Calculated properties

Crystal & Symmetry & Theory & Result \\
\hline
NaLaMgH6 & P3 & DFT-r2SCAN & computed smallest direct band-gap energy Eg,dir 3.66 eV \\
CsBiBeTe3 & P2_1/m & r2SCAN+rVV10 & computed smallest direct band-gap energy Eg,dir 1.85 eV; computed band-gap energy (incl. SOC) 0.94 eV \\